First-principles data

HfRu4Ga3 (space group Pmmm) / r2SCAN meta-GGA / DOS at E$_{F}$ with SOC 0.74 per eV per atom
IrWTe$_{4}$ (space group Cm) / r2SCAN+rVV10 shifted to the HSE06 gap / real part of the refractive index at 589 nm with the electric field 3° off the a axis 3.54 / b-axis refractive index at 589 nm 4.14 / refractive index at 589 nm for light polarized nearly perpendicular to the ab plane 4.50
Fe$_{3}$InSn$_{2}$ (space group P6/mmm) / r2SCAN meta-GGA / elastic modulus c$_{11}$ 191 GPa / elastic modulus c$_{12}$ 69.5 GPa / elastic modulus c$_{13}$ 37.0 GPa / elastic modulus c$_{33}$ 215 GPa / elastic modulus c$_{44}$ 46.9 GPa
Sr$_{2}$NiO$_{4}$ (space group Fd$\bar{3}$m) / r2SCAN+U / net magnetic moment μ 0.6 Bohr magnetons per atom